Computed values

| Formula | System | Method | Remark | E − E_Pca2_1 [meV per formula unit] |
|---|---|---|---|---|
| non-polar orthorhombic HfO₂ (space group Pbcn) co-doped with 3.12 cat.% In and 3.12 cat.% Nb | stress-free, one quasi-random Hf30InNbO64 cell | GGA-PBEsol | not checked against measurements | 53.7 |
| Hf₀.₅Zr₀.₅O₂:Ge (non-polar orthorhombic, Pbcn) with Ge at 3.12% of cation sites and 1.56% uncompensated vacancies on the O sites | stress-free, one quasi-random Zr16Hf15GeO63 cell | r2SCAN meta-GGA | not checked against measurements | 58.5 |
| tetragonal (P42/nmc) HfO2 with Y on 12.5% of the cation sites and Ta on 12.5% of the cation sites | stress-free, one quasi-random Hf24Y4Ta4O64 cell | DFT-LDA | the same calculation in r2SCAN+rVV10 missed its lab check | 15.0 |
| W:Hf₀.₅Zr₀.₅O₂, tetragonal P42/nmc, 6.25% cation-site substitution with 3.12% cation-site vacancies as charge compensation | stress-free, one quasi-random Zr15Hf14W2O64 cell | r2SCAN meta-GGA | the same calculation in r2SCAN+rVV10 missed its lab check; the tetragonal cell is distorted, and is tetragonal only on average | 13.3 |
| Fe-doped monoclinic HfO₂ (P21/c) with Fe on 6.25% of cation sites and charge-compensating vacancies on 1.56% of O sites | stress-free, one quasi-random Hf30Fe2O63 cell | r²SCAN+rVV10 | not checked against measurements | -49.0 |
| O-deficient Ca-doped monoclinic HfO₂ (P21/c), 3.12% of cations replaced by Ca, 1.56% of O sites vacant to balance the dopant and 1.56% more vacant and uncompensated | stress-free, one quasi-random Hf31CaO62 cell | HSE06 on r²SCAN+rVV10 geometries | not checked against measurements | -57.7 |
| antipolar orthorhombic (Pbca) HfO2 with Al on 12.5% of the cation sites and compensating vacancies on 3.12% of the O sites, with the dopants filling adjacent cation planes in turn, normal to the polar phase's c axis | stress-free, Hf28Al4O62 cell | DFT-LDA | not checked against measurements | 8.1 |
| t-ZrO₂:Sm (P42/nmc) with 6.25% Sm on the cation sublattice and 1.56% charge-compensating V_O on the O sublattice | stress-free, one quasi-random Zr30Sm2O63 cell | GGA-PBEsol | the same calculation in r2SCAN+rVV10 missed its lab check | -2.5 |
| sub-stoichiometric tetragonal ZrO₂ (P42/nmc) with 3.12% uncompensated vacancies on O sites | stress-free, Zr32O62 cell | r2SCAN meta-GGA | the same calculation in r2SCAN+rVV10 missed its lab check | 22.5 |
| dual cation-doped m-ZrO₂ (P21/c) with Gd on 6.25% and Ce on 3.12% of cation sites and charge-compensating vacancies on 1.56% of O sites | stress-free, one quasi-random Zr29Gd2CeO63 cell | DFT-LDA | not checked against measurements | -15.8 |
| dual cation-doped m-HfO₂ (P21/c) with La on 6.25% and Y on 6.25% of cation sites and charge-compensating vacancies on 3.12% of O sites | stress-free, one quasi-random Hf28La2Y2O62 cell | r²SCAN+rVV10 | not checked against measurements | -13.4 |
| tetragonal La:HfO₂ (space group P42/nmc) with 6.25% La on the cation sublattice, 1.56% compensating vacancies on the O sublattice and sequential dopant filling of adjacent cation layers perpendicular to the polar phase's c axis | stress-free, Hf30La2O63 cell | GGA-PBEsol | the same calculation in r2SCAN+rVV10 missed its lab check; the tetragonal cell is distorted, and is tetragonal only on average | 5.1 |
| P21/c monoclinic ZrO₂ doped with Ce on 12.5% of cation sites, dopants filling adjacent cation planes in turn, planes normal to b of the polar phase | stress-free, Zr28Ce4O64 cell | r²SCAN+rVV10 | not checked against measurements | -6.6 |
| t-ZrO₂:Co (P42/nmc) with 9.38% Co on the cation sublattice and 4.69% charge-compensating V_O on the O sublattice | stress-free, one quasi-random Zr29Co3O61 cell | r2SCAN meta-GGA | the same calculation in r2SCAN+rVV10 missed its lab check | -31.9 |
| In-doped monoclinic Hf₀.₅Zr₀.₅O₂ (P21/c) with In on 18.8% of cation sites and charge-compensating vacancies on 4.69% of O sites | stress-free, one quasi-random Hf13Zr13In6O61 cell | r2SCAN meta-GGA | not checked against measurements; the polar phase is strongly distorted; a more distorted form of the stress-free polar phase is lower | -56.9 |
| antipolar orthorhombic (Pbca) HfO2 with Y on 3.12% of the cation sites, Gd on 3.12% of the cation sites and compensating vacancies on 1.56% of the O sites | stress-free, one quasi-random Hf30YGdO63 cell | HSE06 on r²SCAN+rVV10 geometries | not checked against measurements | -8.6 |
| monoclinic (P21/c) ZrO2 with Zn on 3.12% of the cation sites and compensating vacancies on 1.56% of the O sites | stress-free, one quasi-random Zr31ZnO63 cell | r2SCAN meta-GGA | not checked against measurements | -50.1 |
| Sc-doped monoclinic Hf₀.₅Zr₀.₅O₂ (P21/c) with Sc on 12.5% of cation sites and charge-compensating vacancies on 3.12% of O sites | stress-free, one quasi-random Hf14Zr14Sc4O62 cell | DFT-LDA | not checked against measurements | -33.5 |
| Ge-doped tetragonal ZrO₂ (P42/nmc) with 6.25% of the cation sites substituted | stress-free, one quasi-random Zr30Ge2O64 cell | r2SCAN meta-GGA | the same calculation in r2SCAN+rVV10 missed its lab check | -14.9 |
| antipolar orthorhombic (Pbca) Hf0.5Zr0.5O2 with Nb on 12.5% of the cation sites and compensating vacancies on 3.12% of the cation sites | stress-free, one quasi-random Zr14Hf13Nb4O64 cell | r²SCAN+rVV10 | not checked against measurements | -11.9 |
| Hf₀.₅Zr₀.₅O₂ + 6.25 at.% Gd + 6.25 at.% Ta (cation basis), orthorhombic Pbca, antipolar | stress-free, one quasi-random Hf14Zr14Gd2Ta2O64 cell | HSE06 on r²SCAN+rVV10 geometries | not checked against measurements | -10.4 |
| Ti-substituted ZrO₂ (monoclinic, P21/c) with a Ti cation fraction of 6.25% | stress-free, one quasi-random Zr30Ti2O64 cell | DFT-LDA | not checked against measurements | -43.2 |
| t-HfO₂:Co (P42/nmc) with 3.12% Co on the cation sublattice and 1.56% charge-compensating V_O on the O sublattice | stress-free, one quasi-random Hf31CoO63 cell | DFT-LDA | the same calculation in r2SCAN+rVV10 missed its lab check | 49.4 |
| monoclinic (P21/c) ZrO2 with Y on 12.5% of the cation sites, Si on 6.25% of the cation sites and compensating vacancies on 3.12% of the O sites | stress-free, one quasi-random Zr26Y4Si2O62 cell | GGA-PBEsol | not checked against measurements; the monoclinic phase is strongly distorted | -15.3 |